Simulation summary

| crystal | symmetry | system | theory | remark | result |
|---|---|---|---|---|---|
| Ga2TeS | - | freestanding sheet | PET-OMAD-S (machine-learned potential) | - | mean 2D Young's modulus 57.43 N/m |
| CsCl-type RhFe(110) | - | 10.6 Å thick | optB88-vdW | - | work function 4.76 eV |
| monoclinic TiHf3S8 | No. 10 | - | LDA | doubtful | electron effective mass 0.59 m₀ |
| orthorhombic CoScSi(010) | No. 62 | 4.0 Å thick | r2SCAN | - | near-Fermi-level density of states (DOS, window half-width ≈ 0.2 eV) 0.825 states/eV per atom |
| CsCl-type CoHf(110) | - | 4.5 Å thick | PBE | - | mean nearest-neighbor separation 2.495 Å; separation of the film's two opposite outermost atomic planes 2.236 Å; shortest nearest-neighbor distance 2.495 Å |
| Zr8CN7 | C2/m | B substituting for N (site 3 of 4), 14.3% B | r²SCAN+rVV10 | - | near-Fermi-level density of states (DOS, window half-width ≈ 0.4 eV) 0.276 states/eV per atom |
| BeCl2 | C2/c | O substituting for Cl, 1 in 20 | HSE06@PBE | - | calculated widest band gap in the vicinity of the Fermi level 5.705 eV; calculated energy separation between the highest filled and lowest empty states 2.198 eV; net spin magnetization integrated over the cell 1 μ_B; maximum local spin moment 0.433 μ_B |
| zincblende BeS | No. 216 | As_S, dopant: As, 3.7% | r2SCAN | - | net spin magnetization integrated over the cell 1 μ_B; maximum local spin moment 0.186 μ_B |
| SnHfSe2Te2 | - | freestanding sheet | PBE | - | work function 5.48 eV |
| baddeleyite (ZrO2) | - | (001) surface, 10.4 Å thick | HSE06@PBE | - | ionisation energy 8.25 eV |
| triclinic InScSiGeO7 | No. 1 | - | PBEsol | - | electron effective mass 0.43 m₀ |
| monoclinic Ga4In3As3Sb4 | No. 8 | In_As^0 (next to 4 Ga), 42-atom supercell | PBE | - | average nearest-neighbor outward relaxation at the defect site 0.106 Å; maximum host-atom displacement 0.157 Å |
| cubic K2PtBr6 | Fm-3m | (111) surface, 12.2 Å film | HSE06@PBE | - | calculated E_g 2.34 eV |
| C49-TiSi2(100) | - | 5.3 Å thick | PBE | - | near-Fermi-level density of states (DOS, window half-width ≈ 0.2 eV) 0.934 states/eV per atom |
| SnMoSSe3 | Cm | sheet, 1 layer | PBE+D3(BJ) | doubtful | near-Fermi-level density of states (DOS, window half-width ≈ 0.2 eV) 0.375 states/eV per atom |
| tetragonal SnTi2Pb3O9 | No. 99 | V_Ti^0 (site 2 of 2), 30-atom supercell | PBEsol | doubtful: the moment doesn't fit the electron count, so bands are partly filled on this k-mesh | net spin magnetization integrated over the cell 1.216 μ_B; maximum local spin moment 0.634 μ_B |